First-principles data

ordered Ta0.5Nb0.5N (P-6)
functional: MACE-MPA-0 (machine-learned potential)
G_Hill: 96.15 GPa
E_Hill: 263.6 GPa
elastic modulus C11: 450.1 GPa
elastic modulus C12: 296.7 GPa
elastic modulus C13: 251.3 GPa
elastic modulus C33: 561.1 GPa

MgSn5O6 (Pmm2)
functional: rVV10
G_Hill: 19.87 GPa
E_Hill: 50.01 GPa
Poisson's ratio (Voigt–Reuss–Hill average): 0.258

ordered In0.5Ga0.5As0.75Sb0.25 (Cm)
functional: PBEsol
remark: doubtful
G_Hill: 30.10 GPa
E_Hill: 77.00 GPa
Poisson's ratio (Voigt–Reuss–Hill average): 0.279
Vickers hardness (empirical model): 4.545 GPa
polycrystalline longitudinal elastic wave velocity v_l: 4.211 km s⁻¹
transverse acoustic velocity v_T in polycrystalline form: 2.331 km s⁻¹

Hf2WTi2C5 (R3m)
functional: PET-OMAD-S (machine-learned potential)
G_Hill: 173.0 GPa
E_Hill: 425.8 GPa
elastic modulus C11: 489.6 GPa
elastic modulus C12: 143.2 GPa
elastic modulus C13: 162.0 GPa
elastic modulus C33: 454.9 GPa

GaAlO3 (R32)
functional: MACE-MPA-0 (machine-learned potential)
G_Hill: 116.8 GPa
E_Hill: 298.4 GPa
elastic modulus C11: 410.3 GPa
elastic modulus C12: 166.2 GPa
elastic modulus C13: 123.2 GPa
elastic modulus C33: 372.6 GPa

ordered Rb2Se0.75S0.25 (Pm-3m)
functional: PET-MAD-S 1.6+D3(BJ) (machine-learned potential)
G_Hill: 6.70 GPa
E_Hill: 17.69 GPa
highest Gamma-point phonon wavenumber of the calculated cell: 151.8 1/cm
enthalpy of mixing ΔH_mix from the Fm-3m end members Rb2Se and Rb2S: 2.170 meV/atom
Poisson's ratio (Voigt–Reuss–Hill average): 0.321
polycrystalline longitudinal elastic wave velocity v_l: 2.812 km s⁻¹

GaAl2AsSb2 (P3m1)
functional: PBE
G_Hill: 31.37 GPa
E_Hill: 78.34 GPa
elastic modulus C11: 98.23 GPa
elastic modulus C12: 31.80 GPa
elastic modulus C13: 25.26 GPa
elastic modulus C33: 106.5 GPa

ordered Al0.375In0.25Ga0.375N (P-4)
functional: MACE-MPA-0 (machine-learned potential)
G_Hill: 92.90 GPa
E_Hill: 236.0 GPa
elastic modulus C11: 241.4 GPa
elastic modulus C12: 135.1 GPa
elastic modulus C13: 135.6 GPa
elastic modulus C33: 245.2 GPa

ordered NaTa0.5Nb0.5O3 (Fm-3m)
functional: MACE-MPA-0 (machine-learned potential)
G_Hill: 99.45 GPa
E_Hill: 252.5 GPa
elastic modulus C11: 393.9 GPa
elastic modulus C12: 76.89 GPa
elastic modulus C44: 72.13 GPa
highest Gamma-point phonon wavenumber of the calculated cell: 931.5 1/cm

Cs4SnTe4 (P-43m)
functional: PET-OMAD-S (machine-learned potential)
G_Hill: 4.74 GPa
E_Hill: 12.19 GPa
elastic modulus C11: 18.97 GPa
elastic modulus C12: 4.68 GPa
elastic modulus C44: 3.59 GPa
highest Gamma-point phonon wavenumber of the calculated cell: 179.2 1/cm

ordered Cd0.5Hg0.5Te0.375S0.125Se0.5 (R3m)
functional: PET-OMAD-S (machine-learned potential)
G_Hill: 12.46 GPa
E_Hill: 34.27 GPa
elastic modulus C11: 67.72 GPa
elastic modulus C12: 37.43 GPa
elastic modulus C13: 33.25 GPa
elastic modulus C33: 71.05 GPa

PtNiGeSi (Pmc21)
functional: PET-OMat-S (machine-learned potential)
G_Hill: 57.30 GPa
E_Hill: 152.4 GPa
Poisson's ratio (Voigt–Reuss–Hill average): 0.330
polycrystalline longitudinal elastic wave velocity v_l: 4.716 km s⁻¹
transverse acoustic velocity v_T in polycrystalline form: 2.378 km s⁻¹
Debye temperature from elastic wave velocities: 325.4 K

AlGa2BP4 (P-42m)
functional: PBE
G_Hill: 62.51 GPa
E_Hill: 153.0 GPa
enthalpy of mixing ΔH_mix from the P-43m end members AlGa3P4 and AlB3P4: 61.90 meV/atom

LiTlGe (P63mc)
functional: MACE-MPA-0 (machine-learned potential)
G_Hill: 4.57 GPa
E_Hill: 13.06 GPa
elastic modulus C11: 42.00 GPa
elastic modulus C12: 36.18 GPa
elastic modulus C13: 24.44 GPa
elastic modulus C33: 32.87 GPa

CdPSe3 (R-3)
functional: r²SCAN+D3(BJ)
G_Hill: 16.34 GPa
E_Hill: 41.04 GPa
elastic modulus C11: 86.06 GPa
elastic modulus C12: 30.53 GPa
elastic modulus C13: 8.90 GPa
elastic modulus C33: 28.64 GPa

WMoSb2 (P-6m2)
functional: PET-OMat-S (machine-learned potential)
G_Hill: 73.57 GPa
E_Hill: 188.8 GPa
elastic modulus C11: 187.2 GPa
elastic modulus C12: 91.35 GPa
elastic modulus C13: 128.2 GPa
elastic modulus C33: 298.2 GPa

Cs2Ca2Br5Cl (I4/mmm)
functional: PBE
G_Hill: 11.08 GPa
E_Hill: 28.12 GPa
highest Gamma-point phonon wavenumber of the calculated cell: 230.0 1/cm
Poisson's ratio (Voigt–Reuss–Hill average): 0.269
polycrystalline longitudinal elastic wave velocity v_l: 3.181 km s⁻¹
transverse acoustic velocity v_T in polycrystalline form: 1.789 km s⁻¹

Ge5Si7 (P3m1)
functional: MACE-MPA-0 (machine-learned potential)
G_Hill: 49.30 GPa
E_Hill: 123.1 GPa
elastic modulus C11: 147.8 GPa
elastic modulus C12: 54.42 GPa
elastic modulus C13: 36.19 GPa
elastic modulus C33: 185.8 GPa

AsP3Nb4O16 (P1)
functional: SevenNet-0 (machine-learned potential)
G_Hill: 29.76 GPa
E_Hill: 74.43 GPa
highest Gamma-point phonon wavenumber of the calculated cell: 958.8 1/cm
enthalpy of mixing ΔH_mix from the Pna21 end members AsNbO4 and PNbO4: 1.603 meV/atom
Poisson's ratio (Voigt–Reuss–Hill average): 0.251
polycrystalline longitudinal elastic wave velocity v_l: 4.752 km s⁻¹

In2Ga3As5 (C2)
functional: PBEsol
G_Hill: 33.69 GPa
E_Hill: 85.50 GPa
Poisson's ratio (Voigt–Reuss–Hill average): 0.269
Vickers hardness (empirical model): 5.088 GPa
polycrystalline longitudinal elastic wave velocity v_l: 4.433 km s⁻¹
transverse acoustic velocity v_T in polycrystalline form: 2.493 km s⁻¹

Zr2CoNi3Si4 (C222)
functional: SevenNet-l3i5 (machine-learned potential)
G_Hill: 57.40 GPa
E_Hill: 156.1 GPa
highest Gamma-point phonon wavenumber of the calculated cell: 474.5 1/cm
Poisson's ratio (Voigt–Reuss–Hill average): 0.359
polycrystalline longitudinal elastic wave velocity v_l: 6.395 km s⁻¹
transverse acoustic velocity v_T in polycrystalline form: 2.997 km s⁻¹

Na4Pd3AuPb4 (C222)
functional: PET-OMat-S (machine-learned potential)
G_Hill: 13.81 GPa
E_Hill: 37.39 GPa
highest Gamma-point phonon wavenumber of the calculated cell: 177.9 1/cm
enthalpy of mixing ΔH_mix from the Fmmm end members NaAuPb and NaPdPb: -1.870 meV/atom

Zn5S4Te (I-4m2)
functional: Stillinger-Weber (force field)
G_Hill: 26.64 GPa
E_Hill: 72.60 GPa
elastic modulus C11: 159.6 GPa
elastic modulus C12: 62.03 GPa
elastic modulus C13: 67.62 GPa
elastic modulus C33: 99.36 GPa

CdAsSe3 (R-3)
functional: PET-OMAD-S+D3(BJ) (machine-learned potential)
G_Hill: 19.18 GPa
E_Hill: 31.29 GPa
elastic modulus C11: 48.75 GPa
elastic modulus C12: -12.22 GPa
elastic modulus C13: -6.29 GPa
elastic modulus C33: 23.95 GPa

ordered Sn0.25Si0.25Ge0.5 (Cm)
functional: PET-OMAD-S (machine-learned potential)
G_Hill: 32.91 GPa
E_Hill: 83.58 GPa
enthalpy of mixing ΔH_mix from the P63mc end members SiGe and SnGe: 13.77 meV/atom
Poisson's ratio (Voigt–Reuss–Hill average): 0.270
Vickers hardness (empirical model): 4.969 GPa
polycrystalline longitudinal elastic wave velocity v_l: 4.595 km s⁻¹

Al4P3N (P-43m)
functional: PBEsol
G_Hill: 54.64 GPa
E_Hill: 139.5 GPa
highest Gamma-point phonon wavenumber of the calculated cell: 518.0 1/cm
enthalpy of mixing ΔH_mix from the F-43m end members AlN and AlP: 169.6 meV/atom
Poisson's ratio (Voigt–Reuss–Hill average): 0.277
Vickers hardness (empirical model): 8.251 GPa

ordered Sr0.875Ca0.125 (Fm-3m)
functional: MACE-MPA-0 (machine-learned potential)
G_Hill: 6.93 GPa
E_Hill: 17.73 GPa
elastic modulus C11: 18.24 GPa
elastic modulus C12: 10.96 GPa
elastic modulus C44: 10.64 GPa
highest Gamma-point phonon wavenumber of the calculated cell: 109.7 1/cm

SnCSi10 (C222)
functional: GFN1-xTB (tight binding)
G_Hill: 48.85 GPa
E_Hill: 125.7 GPa
highest Gamma-point phonon wavenumber of the calculated cell: 529.6 1/cm
enthalpy of mixing ΔH_mix from the I-4m2 end members CSi5 and SnSi5: -32.12 meV/atom
Poisson's ratio (Voigt–Reuss–Hill average): 0.287
Vickers hardness (empirical model): 7.376 GPa

In2Ga2AlAs5 (Cm)
functional: PET-OMat-S (machine-learned potential)
G_Hill: 31.95 GPa
E_Hill: 80.39 GPa
Poisson's ratio (Voigt–Reuss–Hill average): 0.258
Vickers hardness (empirical model): 4.825 GPa
polycrystalline longitudinal elastic wave velocity v_l: 4.457 km s⁻¹
transverse acoustic velocity v_T in polycrystalline form: 2.545 km s⁻¹

ordered HgIn1.5Ga0.5Se4 (C2)
functional: PET-OMat-S (machine-learned potential)
G_Hill: 14.17 GPa
E_Hill: 35.85 GPa
highest Gamma-point phonon wavenumber of the calculated cell: 229.7 1/cm
enthalpy of mixing ΔH_mix from the I-4 end members HgIn2Se4 and HgGa2Se4: 1.764 meV/atom
Poisson's ratio (Voigt–Reuss–Hill average): 0.266
polycrystalline longitudinal elastic wave velocity v_l: 2.781 km s⁻¹

ordered Zn0.5Cd0.5SnO3 (R3)
functional: MACE-MPA-0 (machine-learned potential)
G_Hill: 35.54 GPa
E_Hill: 97.65 GPa
highest Gamma-point phonon wavenumber of the calculated cell: 585.1 1/cm
enthalpy of mixing ΔH_mix from the R-3 end members CdSnO3 and ZnSnO3: 7.641 meV/atom
Poisson's ratio (Voigt–Reuss–Hill average): 0.374
polycrystalline longitudinal elastic wave velocity v_l: 5.127 km s⁻¹

InGa6As2Sb5 (R3m)
functional: PET-MAD-S 1.6 (machine-learned potential)
G_Hill: 29.55 GPa
E_Hill: 74.32 GPa
elastic modulus C11: 94.24 GPa
elastic modulus C12: 30.37 GPa
elastic modulus C13: 25.79 GPa
elastic modulus C33: 107.4 GPa